compound, space group, system, theory, remark, result
Al₃CuNi₂, P2₁/m, "neutral Al_Ni (site 1 of 2), periodic cell with 24 atoms", AM05, -, density of states within about 0.4 eV of the Fermi level 0.252 states/eV per atom
Al₄Cu₄WTa₃, Cm, "Nb_Ta (next to 7 Al, 5 Cu, 1 Ta and 3 W), substituted fraction x = 1/9", r²SCAN+SOC, -, density of states within about 0.4 eV of the Fermi level 0.392 states/eV per atom
orthorhombic Cu₂GeSe₃, -, "Si_Ge, substituted fraction x = 1/5", DFT-r2SCAN, -, density of states within about 0.4 eV of the Fermi level 0.175 states/eV per atom
Cu₇SrO₁₂, Im3̄, "Fe_Cu (4-fold site), substituted fraction x = 1/14", DFT-HSE06, -, density of states within about 0.4 eV of the Fermi level 0.192 states/eV per atom; spin polarisation near the Fermi level -0.32 %; net spin moment of the cell 3.863 μB; largest spin moment on one atom 3.456 μB
Rh2Te, P31m, "neutral Te vacancy (site 2 of 2), 27-atom cell", r²SCAN+SOC, -, density of states within about 0.4 eV of the Fermi level 0.797 states/eV per atom
In₃Zn₃Zr₂, Pmmm, "Hf_Zr, substituted fraction x = 1/8", DFT-r2SCAN, -, density of states within about 0.4 eV of the Fermi level 0.268 states/eV per atom
Pt₄ScMgSi₂, Amm2, "neutral Mg_Si (9-fold site), periodic cell with 24 atoms", DFT-PBEsol, -, density of states within about 0.4 eV of the Fermi level 0.329 states/eV per atom
Cu₇Pt₅, P3m1, -, DFT-PBEsol, -, density of states within about 0.4 eV of the Fermi level 0.532 states/eV per atom; shear modulus (Hill average) 81.66 GPa; Young's modulus (Hill average) 217.7 GPa; elastic constant C11 381.4 GPa; elastic constant C12 155.9 GPa; elastic constant C13 141.0 GPa
VWS₂Se₂, P1, -, HSE12s, -, density of states within about 0.4 eV of the Fermi level 0.372 states/eV per atom
Bi₄CuNi₂, P2₁/m, "Ag_Cu, substituted fraction x = 1/4", DFT-HSE06, -, density of states within about 0.4 eV of the Fermi level 0.288 states/eV per atom
Al₃Ga₄ZnSr₂, P4̄m2, -, DFT-HSE06, -, density of states within about 0.4 eV of the Fermi level 0.201 states/eV per atom
InAg₂Mg₈, Imm2, -, r²SCAN+rVV10, -, density of states within about 0.4 eV of the Fermi level 0.297 states/eV per atom
InNi₈Ca₃, R3m, "neutral Va_Ni (site 3 of 4), periodic cell with 36 atoms", DFT-PBEsol, -, density of states within about 0.4 eV of the Fermi level 0.878 states/eV per atom
AuSrP, Pmmm, "Te_P, 12.5% Te-doped", DFT (LDA), -, density of states within about 0.4 eV of the Fermi level 0.252 states/eV per atom
WMo9, P4/mmm, -, DFT-HSE06, -, density of states within about 0.4 eV of the Fermi level 0.461 states/eV per atom
ordered Ta₀.₂Nb₀.₈C, R3̄m, "neutral Va_C (site 1 of 3), periodic cell with 40 atoms", r²SCAN+SOC, -, density of states within about 0.4 eV of the Fermi level 0.362 states/eV per atom
Ta₂LaN₄, Cmcm, "Y_La, substituted fraction x = 1/6", BEEF-vdW, -, density of states within about 0.4 eV of the Fermi level 0.176 states/eV per atom
Y2GaGe2, C2/m, -, optPBE-vdW, -, density of states within about 0.4 eV of the Fermi level 0.483 states/eV per atom
Au₂RhSc, P4/mmm, "neutral Va_Rh, periodic cell with 32 atoms", r²SCAN-L, -, density of states within about 0.4 eV of the Fermi level 0.362 states/eV per atom
Ti₂TaC₂Si, P3̄m1, -, WC, -, density of states within about 0.4 eV of the Fermi level 0.284 states/eV per atom
VCaB₄, P6/mmm, "Mn_V, substituted fraction x = 1/4", DFT-PBEsol, "doubtful: the average over energy may be far from the value at the Fermi level itself, and can even change the other way", density of states within about 0.4 eV of the Fermi level 0.366 states/eV per atom
Mg3Zr4, P63/m, -, SG4, -, density of states within about 0.4 eV of the Fermi level 0.879 states/eV per atom
Ga₂IrV₃Zr₂, Imm2, -, optB88-vdW, -, density of states within about 0.4 eV of the Fermi level 1.288 states/eV per atom; largest spin moment on one atom 0.000 μB
Sc7Ge2Te2, Imm2, -, BEEF-vdW, -, density of states within about 0.4 eV of the Fermi level 1.035 states/eV per atom
Fe₄ULiP₄, Cmmm, "S_P (site 1 of 2), 25% S-doped", DFT-HSE06, -, density of states within about 0.4 eV of the Fermi level 0.405 states/eV per atom
Mo₃TaGe₄Si₄, Pm, -, r²SCAN+D3(BJ)-ATM, -, density of states within about 0.4 eV of the Fermi level 0.196 states/eV per atom
Mo₄WNb₂, Fmm2, "Ta_Nb (next to 2 Mo, 4 Nb and 2 W), 25% Ta-doped", DFT-PBEsol, -, density of states within about 0.4 eV of the Fermi level 0.588 states/eV per atom
post-perovskite IrCaO₃, -, "Se_O (4-fold site), substituted fraction x = 1/18", mBEEF, -, density of states within about 0.4 eV of the Fermi level 0.506 states/eV per atom
ZrTaS₄, P2/m, -, DFT (LDA), -, density of states within about 0.4 eV of the Fermi level 0.392 states/eV per atom
Sb₂AsTe₂, C2/m, -, DFT (LDA), -, density of states within about 0.4 eV of the Fermi level 0.258 states/eV per atom
WAu9Sn2, R3, far pair, DFT-r2SCAN, -, density of states within about 0.4 eV of the Fermi level 0.463 states/eV per atom
SnPt₆Ba₂Ge, C2/m, "neutral Hᵢ, periodic cell with 30 atoms", SCAN, -, density of states within about 0.4 eV of the Fermi level 0.321 states/eV per atom